{"formula": "α-AgGaO2", "sg": "R-3m", "xc": "r2SCAN with HSE06 band edges", "p-type Fermi-level pinning energy relative to the valence band maximum [eV]": -0.46, "n-type Fermi-level limit below the conduction band edge [eV]": -0.22}